First-principles data

Q: What does r²SCAN give for Li₃Hg₂In₃Se₈ [P-4]?
A: The cell volume per atom is 27 Å³/atom.

Q: What does r²SCAN give for the (100) face of KRh₂P₂ [I4/mmm] (thickness t = 5.8 Å)?
A: The E_vac − EF is 4.1 eV.